DFT results

[DD-r2SCAN] m-HfO2, V_O, on the O site with 3 Hf neighbours at a mean 2.08 Å, net spin 1 μB at charge +1 and 0 μB at charge 0, in a metastable form at charge 0 (remark: such values missed their lab check): vertical emission energy if radiative (electron capture at charge +1) = 0.93 eV, vertical photoionization energy (electron release from charge 0) = 3.05 eV